First-principles data

magnesium hydroxyfluoride [Pnma]
functional: phonons at Γ and the response to a field (r2SCAN+rVV10)
static permittivity, as AMSET was given it: 5.9
polar phonon's effective energy: 76 meV

Sr2La2MgTi3O12 [P1]
functional: r2SCAN, static, by perturbation theory
largest static d for like polarisations: 4.83 pm/V
powder-averaged static d: 2.66 pm/V